Simulation summary

IrTe3 in R-3c, #167
functional: DFT-r2SCAN
E_form: -0.21 eV atom⁻¹